DFT results

Q: What does r2SCAN+rVV10 with HSE06 band edges give for the silver(111)–zirconium trisulfide monolayer interface (remark: this method failed a lab check: a barrier's change between two contacts, against spectra)?
A: The electron barrier is 0.046 eV and the hole barrier is 1.977 eV.

Task: estimate the r2SCAN+rVV10 result for cubic scandium trialuminide (100) covered by hexagonal yttrium diboride (11-20).
Answer: work of separation 2.65 J/m², shortest distance across 2.21 Å and contact potential -1.41 eV

Q: What does r2SCAN+rVV10 give for the Sr-terminated strontium hafnate (010)–lithium(110) interface?
A: The spacing is 2.61 Å.

Task: estimate the HSE06 with spin–orbit coupling result for the germanium–Zn0.5Cd0.25Mg0.25S0.6875Se0.3125 heterointerface on a (110) Ge substrate.
Answer: hole barrier from the first layer into the second 2.064 eV, calculated first layer's gap 0.716 eV and calculated second layer's gap 2.770 eV

Q: What does r²SCAN give for Rh3Mo/hafnium oxide (remark: a learned potential made the glass; this method failed a lab check: effective work function on HfO₂)?
A: The effective work function is 4.413 eV.

Task: estimate the r2SCAN+rVV10 with HSE06 band edges result for hexagonal carbon(0001)/tetragonal tin dioxide (100) (remark: this method failed a lab check: a barrier's change between two metals on one substrate).
Answer: electron barrier -0.27 eV and hole barrier 3.12 eV

Q: What does r2SCAN+rVV10 give for tetragonal zinc tin arsenide (110) covered by tetragonal yttrium disilicide (001) (remark: this method failed a lab check: work of separation)?
A: The work of separation is 1.04 J/m².

Task: estimate the r²SCAN result for PtGe2 on Si(111).
Answer: interface energy 0.61 J/m²